First-principles data

We ran PBEsol on HSE06 geometries on Hf on Zr's site next to interstitial O in monoclinic ZrO2 (P21/c) (charge -1, spin 1/2, about C1 symmetry, nucleus: Zr with 8 O at 2.07 to 2.33 Å, 2.11 Å from the atom with the most spin) (remark: this charge is never the stable one; the isotropic part lacks core polarization) and found that its anisotropic component (A∥ − A_iso)/2 of the ⁹¹Zr hyperfine tensor is 0.30 MHz.
When the complex formed by a titanium substitutional on hafnium and an yttrium substitutional on hafnium in HfZrO4 (hafnium zirconate) (Pc) (polar orthorhombic phase, Hf and Zr in alternate (001) planes, charge 0, spin 1/2, about C1 symmetry, nucleus: Zr with 7 O at 2.03 to 2.25 Å, 3.18 Å from the atom with the most spin) is calculated with r²SCAN on HSE06 geometries (remark: hardly checked against measurements for such a metal; a lower, rearranged state exists; the isotropic part lacks core polarization; in a test radical the isotropic part was over 25% off the all-electron value), the anisotropic component (A∥ − A_iso)/2 of the ⁹¹Zr hyperfine tensor is -0.37 MHz.
We ran PBEsol on HSE06 geometries on the complex formed by a fluorine substitutional on oxygen and an yttrium substitutional on zirconium in zircon (ZrSiO4) (charge +1, spin 1/2, about C1 symmetry, nucleus: Zr with 8 O at 2.07 to 2.31 Å, 2.2 Å from the atom with the most spin) (remark: the isotropic part lacks core polarization) and found that its anisotropic component (A∥ − A_iso)/2 of the ⁹¹Zr hyperfine tensor is 0.33 MHz.